1. HfSiO4 (I41/amd), Si on Hf's site next to Ti on Hf's site, charge 0, atom: Ti with 8 O at 1.86 to 2.69 Å, part of the defect: HSE06 ΔSCF on r2SCAN geometries (remark: such values missed their lab check, which had only other elements) Ti 2p core-level binding energy shift relative to substitutional Ti on the Hf site in charge state 0 -0.25 eV
2. H2(ads) → 2 H(ads) on Si-terminated tetragonal WSi2(112), Cl precoverage 9.6 nm⁻², simulation cell of 1.24 nm² in the surface plane: harmonic transition-state theory on optB88-vdW//rev-vdW-DF2 (remark: the same calculation in rev-vdW-DF2 missed its lab check on clean surfaces' barriers; the barrier may be far too high, as the path may not begin at the reactant's lowest pose; the saddle has no imaginary mode on a rigid slab; the surface itself rearranges; counts from the reactant's rearranged layer; the search may have missed a lower arrangement of the layer; may include a further rebuilding of the surface; DFT didn't follow the whole path) log10 of the reactive sticking coefficient at 300 °C, neglecting site blocking by the layer -7.7